Calculated properties

compound	space group	method	result
CaSc2Pd2	P4/mbm	r2SCAN	interband ε2 (0.5 eV) 98; interband ε2 (0.75 eV) 33; interband ε2 (1 eV) 25; interband ε2 (1.25 eV) 20; interband ε2 (1.5 eV) 17; interband ε2 (2 eV) 9.9
WNiPt intermetallic	Imm2	r2SCAN	interband ε2 (3 eV) 26; interband ε2 (5 eV) 9.4
cesium cobalt arsenide CsCo2As2	I4/mmm	r2SCAN	interband ε2 (0.5 eV) 9.8; interband ε2 (0.75 eV) 9.2; interband ε2 (1 eV) 8.5; interband ε2 (1.25 eV) 8.1; interband ε2 (1.5 eV) 14; interband ε2 (2 eV) 13
Sr3Pd2In9 intermetallic	Immm	r2SCAN	interband ε2 (0.5 eV) 50; interband ε2 (0.75 eV) 56; interband ε2 (1 eV) 47; interband ε2 (1.25 eV) 37; interband ε2 (1.5 eV) 29; interband ε2 (2 eV) 20